Simulation summary

1. Mg3CdTe4 (P-4m2), temperature: 600, bands: hse06, carriers: electrons, doping: 19: r2SCAN's bands fitted to HSE06's (with spin-orbit coupling) band-gap energy of the bands employed, from HSE06 with spin-orbit coupling (SOC) 2.50 eV
2. AgGaTe2 (I-42d): HSEsol calculated smallest valence-to-conduction band separation at the same k-point 1.21 eV, mass per unit volume 6.06 g cm⁻³, energy relative to the most stable decomposition products -54 meV atom⁻¹; vs experiment: band gap 1.32 eV (chalcopyrite, 300 K), density 6.05 g/cm³ (chalcopyrite, X-ray)